At the GGA-PBEsol level, indium monophosphide (P4$_{2}$/mnm) shows an average electron effective mass of 0.06 m0. Experiment gives InP (F-43m) an electron mass of 0.08 m_e (300 K).